Within transition-state theory on RPBE//r2SCAN+rVV10, the reaction SiH4(g) → SiH3* + H* (dissociative adsorption) at the two atoms of one dimer (bare Si and bare Si) on clean silicon (001) 2×1 surface under an equibiaxial in-plane strain of +1.5% (2.44 nm² cell) (remark: r2SCAN+rVV10 missed its lab check on barriers) is found to have a log rate (base 10, s⁻¹ per free site) with the gas at 1 Torr as the initial state, at 400 °C of 0.6, a log rate (base 10, s⁻¹ per free site) with the gas at 1 Torr as the initial state, at 600 °C of 1.2, a log rate (base 10, s⁻¹ per free site) with the gas at 1 Torr as the initial state, at 800 °C of 1.6 and a log rate (base 10, s⁻¹ per free site) with the gas at 1 Torr as the initial state, at 1000 °C of 1.9.
Within HSE06 ΔSCF on r2SCAN geometries, an O atom (neighbours Ga at 1.84 Å (which has 4 O), Zn at 1.87 Å (3 O), Zn at 1.94 Å (4 O); 2.41 Å from the defect) at an O vacancy (charge +2; the missing O was bonded to 1 Ga and 3 Zn; nearest metals Zn at 2.1 Å, Zn at 2.2 Å, Zn at 2.3 Å, Ga at 2.4 Å and Zn at 3.5 Å) in amorphous gallium-zinc oxide (1:5 Ga:Zn) (remark: not checked against measurements; a learned potential made the glass; includes a lasting rearrangement of the glass; without the cell's charged background, about 0.2 eV higher per unit of positive charge) is found to have an E_B(O 1s) − ⟨E_B(O 1s, defect-free film)⟩ of 0.42 eV.
Within HSE06, Fe_Mo in free-standing monolayer 2H-MoTe₂ (remark: may be a broken-symmetry spin state; such sites, shapes and spins missed their lab check) is found to have a total magnetic moment (spin only) in charge state +2 of 0.0 μ_B, a total magnetic moment (spin only) in charge state +1 of 1 μ_B and a total magnetic moment (spin only) in charge state -1 of 3 μ_B.
Within r2SCAN+rVV10, La-substituted polar orthorhombic Hf₀.₅Zr₀.₅O₂ with La on 6.25% of cation sites and 1.56% of the O sites vacant to compensate it ((001) film at -2% biaxial strain, one quasi-random Hf15Zr15La2O63 cell) is found to have a cell volume per cation of 33.27 Å3, a mean polar shift of the anions from ideal fluorite positions of 0.298 Å and an average in-plane stress (positive = tensile, negative = compressive) of -8.9 GPa.
Within r2SCAN, C_Pb in Pb₂ZrTiO₆ (lead zirconium titanium oxide) (R3m) (on the 3a site with 9 O neighbours at a mean 2.77 Å) (remark: this charge state isn't settled) is found to have a Bader charge on C for defect charge state q = +2 of 2.32 e, a Bader charge on C for defect charge state q = 0 of 1.14 e, a Bader charge on C for defect charge state q = -3 of -0.29 e and a Bader charge on C for defect charge state q = -4 of -0.66 e.
W on Al's site paired with interstitial Al in Al5W (P6322) (lowest such form found) was studied in r2SCAN + dilute-defect thermodynamics (remark: not checked against measurements), where its Arrhenius formation energy at 300 °C at exact stoichiometry equals 6.25 eV, its Arrhenius formation energy at 300 °C in Al-rich material (0.2 at.% excess Al) equals 7.47 eV and its Arrhenius formation energy at 300 °C in W-rich material (0.2 at.% excess W) equals 4.75 eV.
A Si atom (bonded to 3 Si at 2.37 to 2.42 Å; 0.0 Å from the defect's centre; 0.2 Å into the Si from the interface) at a Si dangling bond (backed by three Si) (charge -1; 0.2 Å into the Si from the interface) in a stack of HfSiO₄/Si(001) was studied in HSE06 ΔSCF (remark: atoms' shifts narrowly missed their lab check; one small model of the interface; the frozen core made Si's shifts 12% too large in test molecules), where its Si 2p core-level binding-energy shift ΔE_B from the average peak position inside the pristine silicon equals -1.47 eV.
A Zn atom (bonded to 4 O at 1.93 to 2.01 Å) in amorphous indium-zinc oxide (1:5 In:Zn) (defect-free, quenched sample 2) was studied in r2SCAN (remark: such values missed their lab check; a learned potential made the glass; the sign means little, as η is near 1), where its ⁶⁷Zn NQCC (C_Q) equals -14.8 MHz and its EFG tensor asymmetry equals 0.93.
a free-standing (100) slab of nonpolar orthorhombic (Pbcn) HfO₂ with 8 cation layers (indexed on a 4.9 × 5.7 × 5.2 Å cell, bare) was studied in HSE06 on r2SCAN+rVV10 geometries (remark: not checked against measurements), where its surface energy σ (mean of both faces) equals 1.94 J/m2, its energy with respect to the bulk monoclinic (P21/c) phase equals 514.6 meV per cation, its parent bulk phase energy with the monoclinic (P21/c) bulk set to zero equals 65.5 meV per cation and its absolute electrostatic potential energy difference between the vacuum regions on either side of the slab equals 0.00 eV.
Within HSE06+rVV10 on r2SCAN+rVV10 geometries, one Pt atom on free-standing pristine monolayer 1H-MoS2, at 2% biaxial tension (remark: not checked against measurements) is found to have a permeation barrier across the sheet, referenced to the landing site of 2.65 eV.
the reaction Mo((CH3)3CN)2(N(CH3)2)2* → Mo((CH3)3CN)(N(CH3)2)2* + (CH3)3CN* on Mo(110) precovered with 1.7 N(CH3)2 per nm² (1.75 nm² cell) was studied in harmonic transition-state theory on RPBE//rev-vdW-DF2 (remark: may be too fast, as any rise to the separated fragments isn't counted; the reactant is unbound in this method, so this means little), where its log10 of the forward rate constant in s⁻¹ at 200 °C equals 8.6, its log10 of the forward rate constant in s⁻¹ at 300 °C equals 9.4 and its log10 of the forward rate constant in s⁻¹ at 400 °C equals 10.0.
the aqueous cleavage of the Si-N bond of Si(NH2)2F-NHSiH3 (a cluster model of silicon nitride) by F⁻ (4 further explicit waters, etchant at 1 mol/L, an alternative to the lowest path found, associative path) was studied in LC-ωPBE-D3(BJ)/SMD//B3LYP-D4 (remark: this method missed its lab check; ωB97M-V's Si-N barriers are far below those from measured etch rates), where its Δ‡G at 25 °C (greatest increase from the reactants or any preceding local minimum) equals 86.9 kJ mol⁻¹.
antipolar orthorhombic (Pbca) ZrO2 with uncompensated vacancies on 1.56% of the O sites (stress-free, Zr32O63 cell) was studied in r2SCAN+rVV10, where its effective number of nearest neighbors of Zr equals 6.7, its mean Zr bond length equals 2.148 Å, its effective number of nearest neighbors of O equals 3.4 and its mean O bond length equals 2.146 Å.
Bi_As in ZB AsGa was studied in HSE06, where its sole stable charge state equals 0.00 e.
A Zn atom (bonded to 4 O at 1.87 to 2.13 Å) in a-InGaZnO₄ model prepared by cooling at 270 K/ps (defect-free, quenched sample 5) was studied in r2SCAN with semicore states (remark: such values missed their lab check; a learned potential made the glass), where its ⁶⁷Zn NQCC (C_Q) equals 26.3 MHz.
Within ωB97X-D3(BJ), gaseous GeCl3(OSiMe3)⁻ (doublet, anion of: trichloro(trimethylsiloxy)germane) is found to have a Ge partial atomic charge (Hirshfeld) of 0.32 e, a min. signed Hirshfeld charge on one Cl atom of -0.34 e, a highest Hirshfeld charge on any Cl atom of -0.26 e, a Hirshfeld charge on the trimethylsiloxo ligand of -0.39 e, a Hirshfeld spin density on Ge of 0.43 and a min. Hirshfeld spin on one Cl atom of 0.09.
Within r2SCAN, magnesium substituted for aluminum at the (112)[11̄0] symmetrical tilt grain boundary in theta-CuAl₂ (one solute atom per 0.83 nm²) (remark: not checked against measurements) is found to have an energy of the solute at its most stable segregation site minus that on a substitutional site in bulk CuAl₂ of -0.37 eV.
the reaction CH3CHCH2* → CH3CHCH* + H* on Co/Si-terminated CoSi2(110) was studied in harmonic transition-state theory on rev-vdW-DF2 (remark: this method missed its lab check on barriers; the barrier may be too low, as DFT didn't follow the whole path), where its log10 of the forward rate constant in s⁻¹ at 200 °C equals 3.5, its log10 of the forward rate constant in s⁻¹ at 300 °C equals 5.2, its log10 of the forward rate constant in s⁻¹ at 400 °C equals 6.3, its log10 of the reverse rate constant in s⁻¹ at 300 °C, per site at unit coverages equals 5.7 and its log10 of the reactive uptake coefficient per gas-surface collision at T = 300 °C equals -1.3.
H₂O₂/chlorinated rutile-TiO₂(110) (Cl_t 2.6 nm⁻², Cl_br 2.6 nm⁻²) (coverage 0.87 per nm², intact) was studied in r2SCAN+rVV10 (remark: at best metastable, as a reacted form is lower in r2SCAN+rVV10), where its net Bader charge of the adsorbate equals 0.04 e and its vacuum-level change caused by the adsorbate equals -0.28 eV.
Within r2SCAN+rVV10, the reaction O-[C5H13O2Si]* + Hf(NMe2)4 → O-Hf(NMe2)3* + [C5H13O2Si]NMe2 (Hf(NMe2)4 = tetrakis(dimethylamido)hafnium) at a full inhibitor layer of trimethoxy(propyl)silane (bound by Si(nPr)(OMe)3 + H* → SiC5H13O2* + CH4O; 2.0 per nm²) on amorphous WO₃ surface bearing 4.1 OH groups per square nanometer, a model of the native oxide on W metal (1.46 nm² cell) (remark: not checked against measurements; from a constrained structure, not a true saddle; one patch of a glass that a learned potential made) is found to have a transition-state level, with the zero of energy at the separated reactants of 1.51 eV.
Within ωB97M-V/C-PCM//B3LYP-D4, the aqueous oxidation of the Si-Si bond of Si(SiH3)(CH3)(OH)-SiH3 (a cluster model of silicon with carbon) by HO2⁻ (3 further explicit waters, etchant at 1 mol/L, multistep oxidation) (remark: this method missed its lab check; the change with temperature is unreliable) is found to have a per-bond log10 TST rate (rate in s⁻¹) for 1 M etchant at T = 80 °C of 7.1.
An O atom (bonded to 1 In and 2 Ga; 2.86 Å from the defect) at interstitial H (charge -1; as H on metal; nearest metals Ga at 1.6 Å, Ga at 2.1 Å, Zn at 2.9 Å, Ga at 3.2 Å and Ga at 3.2 Å) in a-In–Ga–Zn–O with cation ratio In:Ga:Zn = 2:1:2 was studied in HSE06 on r2SCAN geometries (remark: such values missed their lab check; a learned potential made the glass; usually not the lowest form at this charge; the sign means little, as η is near 1), where its ¹⁷O NMR quadrupolar coupling parameter C_Q equals 4.05 MHz.
Within r2SCAN+rVV10 with PBEsol's Born charges and ε∞, the Ruddlesden-Popper phase Ca₂TiO₄ ((001) film at 0% biaxial strain, space group Pbca, the ideal Ruddlesden-Popper cell's axes a ≤ b, single domain at 0 K and fixed strain) (remark: this method missed its lab check) is found to have an effective out-of-plane k value over ±1 MV/cm of 18.1, a change in out-of-plane polarization from 0 to 1 MV/cm of 1.51 μC cm⁻² and an ESD (1 MV/cm, field normal to film) of 0.76 J/cm³.
Within B2GP-PLYP-D3(BJ)//ωB97X-D3(BJ), electron-impact ion-pair formation from gas-phase SnH₂(NH₂)₂ giving SnH(NH₂)₂⁺ and H⁻ (remark: not checked against measurements) is found to have an E_th (thermochemical, 0 K) of 9.05 eV.
Bᵢ migration in Rh (Fm3̄m) (under 1 bar each of B2H6 and H2, as if the solution stayed dilute and no compound formed) was studied in r2SCAN + harmonic transition-state theory (remark: this method missed its lab check on diffusivities; beyond the dilute limit, so only a formal value), where its log₁₀[Φ/(atoms m⁻¹ s⁻¹)] at 100 °C equals 1.8, its log₁₀[Φ/(atoms m⁻¹ s⁻¹)] at 400 °C equals 13.2 and its log₁₀[Φ/(atoms m⁻¹ s⁻¹)] at 800 °C equals 18.6.
the β-Mo₂N(001) surface reaction MoO₂NCl(ad) + H(ad) → MoO₂N(ad) + HCl(ad) (Mo/N termination) was studied in rev-vdW-DF2 (remark: this method missed its lab check; the program warned about an electronic state; only an estimate, as no saddle converged), where its reaction barrier referenced to the separately adsorbed reactants equals 1.80 eV.
Within PBEsol, the Ruddlesden-Popper phase Ca₃Ti₂O₇ (stress-free, space group Cmc21) (remark: not checked against measurements) is found to have a lowest zone-center optical phonon frequency of the 24-atom cell without LO-TO splitting of 105 cm^-1 and a Gamma-point frequency of the top optical branch (24-atom cell, nonanalytic term omitted) of 787 cm^-1.
the gas-phase reaction B(NEt2)3 + H2S → B(NEt2)2(SH) + HNEt2 was studied in ωB97M-V//PBE0-D3(BJ) (remark: not checked against measurements), where its ΔH_298K for the reaction equals 22.9 kJ mol⁻¹, its reaction Gibbs energy, Δ_rG, at T = 298 K and p = 1 bar equals 9 kJ mol⁻¹, its reaction Gibbs energy, Δ_rG, at T = 500 K and p = 1 bar equals -3 kJ mol⁻¹ and its reaction Gibbs energy, Δ_rG, at T = 700 K and p = 1 bar equals -15 kJ mol⁻¹.
Within transition-state theory on HSE06-D3(BJ)//r2SCAN+rVV10, the reaction O-H* + HfCp(OMe)3 → O-Hf(C5H5)(OMe)2* + MeOH (HfCp(OMe)3 = (cyclopentadienyl)trimethoxohafnium) at a full inhibitor layer of bis(dimethylamino)dimethylsilane (bound by SiMe2(NMe2)2 + H* → SiC4H12N* + C2H7N; 2.1 per nm²), less one molecule per cell, on amorphous SiO₂ with 4.1 OH/nm² (1.45 nm² cell, gas at 10 Pa) (remark: not checked against measurements; one patch of a glass that a learned potential made; the reference layer relaxed to a lower form; the slab has a lower form; with estimated vibrations) is found to have a log10 of the net turnover frequency in s⁻¹ at 150 °C, neglecting competing reactions of 1.7, a log10 of the net turnover frequency in s⁻¹ at 250 °C, neglecting competing reactions of 0.4 and a log10 of the net turnover frequency in s⁻¹ at 350 °C, neglecting competing reactions of -0.5.
Within scalar-relativistic ωB97M-V, a neutral Na atom interacting with a neutral Tc atom in vacuum (lowest electronic state found, relative to the separate atoms) (remark: not checked against measurements) is found to have an E_int at R = 0.5 Å of 944.4 eV, an E_int at R = 0.6 Å of 517.6 eV, an E_int at R = 0.7 Å of 303.6 eV, an E_int at R = 0.8 Å of 191.4 eV, an E_int at R = 0.9 Å of 125.4 eV and an E_int at R = 1 Å of 83.17 eV.
Interstitial Mo in Ta4N3 (I4/mmm) (an ordered alloy) was studied in RPBE on r2SCAN geometries (remark: not checked against measurements), where its solution energy of Mo relative to bulk Mo equals 7.89 eV.
a neutral Al atom interacting with a neutral Zn atom in vacuum (lowest electronic state found, classical scattering by the repulsive part of the potential, by centre-of-mass energy) was studied in scalar-relativistic LDA (remark: not checked against measurements), where its diffusion cross section at 100 eV equals 2.91 Å², its diffusion cross section at 300 eV equals 1.74 Å², its diffusion cross section at 1000 eV equals 0.859 Å² and its diffusion cross section at 3000 eV equals 0.397 Å².